Calculated properties

formula  space group  system  theory  remark  result
Mn2 Pt5 Zn1  Pbam  (100) surface, t_film = 5.4 Å  r²SCAN  doubtful  electronic density of states near the Fermi level (within about 0.2 eV) 0.600 states/eV per atom
Ni1 Pd7  Fm-3m  -  r²SCAN  -  lattice parameter along the a axis 7.744 Å
Cd2 Mg2 S3 Te1  P3m1  -  HISS  -  computed widest band gap in the vicinity of the Fermi level 1.394 eV; computed HOMO-LUMO gap 1.394 eV
CeTeCl  -  (001) film, about 8 Å thick  LDA  -  largest on-site spin moment 0.955 Bohr magnetons
Co1 Fe2  P-3m1  (10-10) surface, t_film = 10.3 Å  PBEsol+DMFT  -  maximum long-time d-shell magnetic moment in the paramagnetic phase 2.626 Bohr magnetons; max. d-shell μ_inst 2.816 Bohr magnetons
Al1 Ga3 In2 P6  Cm  -  PET-OMAD-S (machine-learned potential)  -  average volume per atom 21.9 Å³ per atom
Sb2 Sn1 Te4  R-3m  -  revPBE0  -  computed widest band gap in the vicinity of the Fermi level 0.989 eV; computed HOMO-LUMO gap 0.989 eV
SrRuO3  I4/mcm  Be substituting for Ru, 1 in 8  GGA-PBEsol  -  electronic density of states near the Fermi level (within about 0.4 eV) 0.526 states/eV per atom; near-E_F spin polarization -0.34 %; total magnetization of the cell 9.729 Bohr magnetons; largest on-site spin moment 1.069 Bohr magnetons
Ru1 Ti4  R-3m  (11-20) surface, t_film = 4.4 Å  HSE  -  work function Φ 4.22 eV
Pt1 U1  R-3m  (11-20) surface, t_film = 8.5 Å  r²SCAN  doubtful: the cell isn't fully relaxed  surface formation energy 1.17 J m⁻²
Mo1 Nb5  Cmmm  (010) surface, t_film = 6.8 Å  r²SCAN  -  electronic density of states near the Fermi level (within about 0.2 eV) 1.087 states/eV per atom
As2 Sr3  C2/m  Sn_As, on 1 of 14 sublattice sites  r²SCAN  -  lattice parameter along the a axis 7.630 Å; unit-cell parameter b 14.54 Å; c-axis lattice parameter 4.667 Å; ⟨d_NN⟩ (dopant site, 6-fold coordination) 3.312 Å; volume change per atom 1.359 %
V7Ge  I4/mmm  -  PET-MAD-S 1.6 (machine-learned potential)  -  average volume per atom 13.5 Å³ per atom
K2AgCoH6  P-3m1  (11-20) surface, 11.2 Å film  optB88-vdW  -  ionization energy 3.49 eV
Nb1 O8 Ti3  Pmm2  Ti_i (q = 0), 24-site supercell  LDA  -  electronic density of states near the Fermi level (within about 0.4 eV) 0.697 states/eV per atom
Bi1 Cd1 Cl1 S2  C2/m  -  GGA-PBEsol  -  heat of formation -0.69 eV per atom
Ag1 Ca2 Ga6 Sn1  C222  -  GGA-PBEsol  -  lattice parameter along the a axis 6.121 Å; unit-cell parameter b 6.126 Å; c-axis lattice parameter 10.93 Å
As2 Ga3 In4 Sb5  P1  In_As (q = 0) (next to 4 Ga and 2 In), 28-site supercell  HSE  -  electronic density of states near the Fermi level (within about 0.4 eV) 0.398 states/eV per atom
Ag1 Au4 Ni1  P4/mmm  -  r²SCAN+rVV10  -  heat of formation 0.01 eV per atom
Ag1 Pt3 Zn2  P4/mmm  Ag_Pt (q = 0) (next to 4 Pt and 8 Zn), 24-site supercell, all Δμ = 0 relative to the elemental phases  PET-OMat-S (machine-learned potential)  -  formation energy 0.74 eV
Ga2 S2 Te1  I41md  Bi_S, on 1 of 16 sublattice sites  r²SCAN  -  lattice parameter along the a axis 7.162 Å; c-axis lattice parameter 10.41 Å; ⟨d_NN⟩ (dopant site, 3-fold coordination) 2.761 Å; volume change per atom 2.364 %
Fe1 Ge2 Mn1 Y1  -  thin film exposing the (100) face, t ≈ 8 Å, outermost Mn atoms replaced with Re  r²SCAN  -  computed electronic band gap 0.00 eV
Cu2 Mg1 Mn1 S4  I-42m  (100) surface, t_film = 5.3 Å  r²SCAN+rVV10  -  electronic density of states near the Fermi level (within about 0.2 eV) 0.305 states/eV per atom; near-E_F spin polarization 99.96 %; largest on-site spin moment 3.482 Bohr magnetons
Co2 Mn3 O8  C2/m  -  r²SCAN  -  computed widest band gap in the vicinity of the Fermi level 0.686 eV; computed HOMO-LUMO gap 0.686 eV
Mo3 Ta5  Pmm2  -  TM  -  electronic density of states near the Fermi level (within about 0.4 eV) 0.906 states/eV per atom
Mg9InSn2  P4/mmm  Pb substituting for In, 1 in 4  rMS-RPBEl  doubtful: it includes the strain energy of another functional's geometry  energy of substitution 0.02 eV
Al4 Mo1  I4/m  (100) surface, t_film = 6.5 Å  r²SCAN  -  electronic density of states near the Fermi level (within about 0.2 eV) 0.546 states/eV per atom
Al2 O9 Sr3 Ti1  P-3m1  -  HSE  -  electronic density of states near the Fermi level (within about 0.4 eV) 0.406 states/eV per atom
Ag5 Al1  P-3m1  (11-20) surface, t_film = 8.7 Å  GGA-PBEsol  -  surface formation energy 1.19 J m⁻²
Ge1 In5  -  thin film exposing the (010) face, t ≈ 8 Å, outermost In atoms replaced with Ga  GGA-PBEsol  -  mean nearest-neighbor separation 2.965 Å; thickness t measured between outermost atomic centres 4.903 Å; separation between a replacement atom and the closest atom in the rest of the thin film 2.947 Å
Cs1 Li2 Sb1  Pmmn  (100) surface, t_film = 9.5 Å  LDA  doubtful: it includes the strain energy of another functional's geometry  surface formation energy 0.54 J m⁻²
CoPtCu12  R-3  -  HSE  not the ground state  computed electronic band gap 0.00 eV